Computed values

We ran RPBE on Si_2O≡Si dangling bond near the Si(001)/SiO₂ interface (1.2 Å into the Si from interface 1, total charge 0, reaction: Si• + H2 → Si-H + H) (remark: one path at one site in one model; the released atom ends up bonded, not free; the same calculation in HSE06 missed its lab check) and found that its forward activation energy is 0.91 eV, its reverse barrier is 1.14 eV and its energy of reaction (final minus initial state) is -0.22 eV.
We ran HSE06 hybrid DFT on a regular O atom near the interface of amorphous SiO2 on amorphous InGaZnO4 (1.6 Å into the amorphous SiO2 from interface 1, total charge +1, reaction: O-H → H on another O, sought towards the channel's middle) (remark: one path at one site in one model; not checked against measurements) and found that its forward activation energy is 0.17 eV, its reverse barrier is 0.53 eV and its energy of reaction (final minus initial state) is -0.37 eV.
When a regular Si-N bond near the interface of nitrided SiO2 on 4H-SiC(11-20) (0.8 Å into the 4H-SiC from interface 1, total charge 0, reaction: among the atoms of Si-N + H2O, a step that breaks Si-O and O-H and forms Si-O, Si-O and N-H) is calculated with HISS (remark: one path at one site in one model; a more direct path may be much lower; not checked against measurements), the forward activation energy is 1.89 eV and the reverse barrier is 1.33 eV.
We ran LC-ωPBE on a Si dangling bond (backed by two Si and one Ge, a model of the Pb1 centre) near the interface of SiO2 on Si0.75Ge0.25(001) strained to Si (1.0 Å into the Si0.75Ge0.25 from interface 1, total charge 0, reaction: Si• + HCl → Si-Cl + H) (remark: one path at one site in one model; a route with other bond changes is lower; not checked against measurements) and found that its forward activation energy is 1.85 eV and its reverse barrier is 0.63 eV.
We ran r2SCAN meta-GGA on a Si•(Si₂Ge) dangling bond near the HfO₂/SiO₂/Si₀.₇₅Ge₀.₂₅(001) interface with the Si₀.₇₅Ge₀.₂₅ held to the Si in-plane lattice (0.4 Å into the Si0.75Ge0.25 from interface 1, the upper (001) face of Si0.75Ge0.25 against SiO2, total charge 0, reaction: Si-H → bare Si + H on a nearby anion) (remark: one path at one site in one model; the same calculation in HSE06 missed its lab check) and found that its forward activation energy is 2.60 eV, its reverse barrier is 0.36 eV and its energy of reaction (final minus initial state) is 2.24 eV.